Simulation summary

CuCdTh<sub>4</sub> [I422, tetragonal]
functional: DFT (PBEsol)
DOS within ~0.4 eV of E<sub>F</sub>: 1.176 states/eV per atom
enthalpy of mixing ΔH<sub>mix</sub> from the I4/mcm end members Th<sub>2</sub>Cu and Th<sub>2</sub>Cd: 33.78 meV per atom